DFT (PBE) gives the neutral point defect V_{Ru} (next to 8 Al and 2 Co) in Ru₂CoCuAl₈ (No. 123) (24 atoms/cell) a density of states within about 0.4 eV of the Fermi energy of 0.410 states/eV per atom.